First-principles data

With LDA, we obtain for Al2Sn [I4/mmm, tetragonal] (on the lattice of Al2Pb) (remark: doubtful) an average DOS within approximately ±0.2 eV of the Fermi level of 0.497 states/eV per atom.
Calculations on ordered SnS0.5Se0.5 [R-3m, rhombohedral] with PBE yield a mean atomic volume of 27 Å^3/atom.
With PBEsol, we obtain for RbPbI2Br [Pmmm] a directionally averaged hole effective mass (harmonic mean) of 0.403 m0.
With PET-OMat-S+D3(BJ) (machine-learned potential), we obtain for Bi3SbSeTe5 [Cm, monoclinic] a mean atomic volume of 33 Å^3/atom.
In experiments on AlSb (cubic, F-43m) at ambient pressure, the band gap is 1.62 eV (298 K). Calculations on B3 AlSb (at 3 GPa) with revTPSS yield a calculated band gap of 1.1 eV.
With SevenNet-l3i5 (machine-learned potential), we obtain for Ni2SnBi [P-6m2, hexagonal] a mean atomic volume of 19 Å^3/atom.
With LAK, we obtain for trigonal PtBi2 [P31m, trigonal] an enthalpy of formation of -0.2 eV per atom.
As measured, Si0.5Ge0.5 (alloy, amorphous) has an optical gap of 1.45 eV (film, hydrogenated a-Si,Ge:H, about 50 at.% Ge, glow discharge, Tauc plot). With rev-vdW-DF2, we obtain for ordered Si0.5Ge0.5 [P3m1, trigonal] a calculated band gap of 0.4 eV.
With GFN1-xTB (tight binding), we obtain for CoNi4Si10 [I4/mmm, tetragonal] (+1% biaxial strain in the (001) plane) a strain-induced change in total energy of 0.479 meV atom⁻¹ and a mean in-plane stress (negative in compression) of 0.503 GPa.
With PW91, we obtain for BC2P [P2221, orthorhombic] a directionally averaged hole effective mass (harmonic mean) of 0.305 m0.
With r²SCAN, we obtain for ordered Ta0.5Nb0.5Co2 [R-3m, rhombohedral] (spins alternating (11-20) planes) (remark: doubtful: it includes the strain energy of another functional's geometry) an energy relative to the ferromagnetically initialized state of 66.22 meV per Co atom.
Calculations on ordered Mg0.125Cd0.375Zn0.5O [P3m1, trigonal] with PBE yield a calculated smallest direct gap of 0.417 eV.